Calculated properties

When the reaction MoO2Cl2* + SiCl3* → MoO2Cl* + SiCl4* on Si-terminated Mo3Si(110) is calculated with rev-vdW-DF2 (remark: this method puts whole depositions too far uphill), the reaction energy (each species adsorbed separately) is 1.08 eV.
We ran RPBE//rev-vdW-DF2 on the reaction W((CH3)3CN)2(N(CH3)2)* → W((CH3)3CN)(N(CH3)2)* + (CH3)3CN* on W(110) (remark: this method puts whole depositions too far uphill) and found that its reaction energy (each species adsorbed separately) is -1.25 eV.